Calculated properties

[r2SCAN+rVV10 shifted to the HSE06 gap] C4H10BrNO (space group P2_1/c, No. 14): onset of direct absorption at 1 per μm = 6.21 eV, calculated onset above band gap = 0.03 eV, onset of direct absorption at 10 per μm = 6.58 eV, direct absorption at 589 nm = 0.00 per μm, efficiency of an ideal solar cell 0.5 μm thick by direct absorption = 0.0 %
[r2SCAN+rVV10] Cr1 Se3 Sn1 (space group P2_1/m, No. 11): band centre from the Fermi level (filled shells, Se 4p) = -3.18 eV
[r2SCAN] Pd1 Sr1 Zn2 (space group Cmcm, No. 63): quadrupole coupling size (Pd) = 112 MHz, highest NQR line (Pd) = 32.4 MHz, field gradient Vzz (Zn) = 4.66 ×10²¹ V/m², field gradient's asymmetry (Zn) = 0.37, quadrupole coupling size (Zn) = 13.7 MHz, highest NQR line (Zn) = 4.02 MHz
[r2SCAN] Ca1 Pd3 Sb1 (space group Imma, No. 74): states at Fermi level with spin-orbit coupling = 0.27 per eV per atom
[r2SCAN] Pt1 Sc2 Zn3 (space group Fmmm, No. 69): nearest neighbours (Zn–Zn) = 2.47 Å, nearest neighbours (Pt–Zn) = 2.55 Å, nearest neighbours (Sc–Pt) = 2.90 Å, nearest neighbours (Sc–Zn) = 2.94 Å
[r2SCAN+rVV10] rubidium astatide (space group Fm-3m, No. 225): distance to the next valence band = 0.00 eV
[r2SCAN+U] MnTaO3F (space group P-1): energy of formation = -2.9 eV/atom
[r2SCAN+rVV10] Bi2 Ca1 Cs2 Zn1 (space group Ibam, No. 72): electrons per atom (filled shells, Cs 5p) = 6.0, band centre from the valence band top (filled shells, Cs 5p) = -9.52 eV, electrons per atom (filled shells, Zn 3d) = 10, band centre from the valence band top (filled shells, Zn 3d) = -6.66 eV, electrons per atom (filled shells, Bi 6s) = 1.8, band centre from the valence band top (filled shells, Bi 6s) = -9.87 eV
[r2SCAN] TiPd3In2 (space group Cmmm): plasma frequency = 3.14 eV, rms Fermi velocity = 4.20 ×10⁵ m/s, resistivity times mean free path = 22.5 ×10⁻¹⁶ Ω m², lowest plasma frequency = 2.17 eV, highest plasma frequency = 3.67 eV, resistivity times mean free path along best axis = 16.3 ×10⁻¹⁶ Ω m²
[r2SCAN] Al2 Ni1 Ti1 (space group P4/mmm, No. 123): bulk modulus = 144 GPa
[r2SCAN] Cu4 Ga2 La3 (space group C2/m, No. 12): electrons per atom (filled shells, Ga 4s) = 1.3, band centre from the Fermi level (filled shells, Ga 4s) = -6.26 eV, electrons per atom (filled shells, Ga 4p) = 2.4, band centre from the Fermi level (filled shells, Ga 4p) = -2.04 eV
[r2SCAN] Cu1 La3 O6 (space group Cmc2_1, No. 36): shear modulus = 38.7 GPa, Young's modulus = 105 GPa, Poisson ratio = 0.35, density = 6.05 g/cm³, hydrostatic bulk modulus = 115 GPa, universal anisotropy index = 0.52
[r2SCAN] LiBr·H2O (space group Cmcm, No. 63): elastic constant (C11) = 46.8 GPa, elastic constant (C12) = 14.5 GPa, elastic constant (C13) = 16.3 GPa, elastic constant (C22) = 42.1 GPa, elastic constant (C23) = 16.5 GPa, elastic constant (C33) = 47.7 GPa
[r2SCAN] Ir2 La3 Pt1 Zn3 (space group P-62m, No. 189): states at the Fermi level per eV per atom of its element (La 5d) = 0.71, states at the Fermi level per eV per atom of its element (La 4f) = 0.089, states at the Fermi level per eV per atom of its element (Ir 5d) = 0.28, states at the Fermi level per eV per atom of its element (Pt 5d) = 0.14, states at the Fermi level per eV per atom of its element (Zn 3d) = 0.007
[r2SCAN] CaMgAu4 (space group P6/mmm): reflectance (450 nm) = 62 %, reflectance (550 nm) = 73 %, reflectance (633 nm) = 71 %, reflectance (650 nm) = 71 %
[r2SCAN] Ca2 Mg1 Pd4 Sn3 (space group P-4m2, No. 115): volume = 22 Å³/atom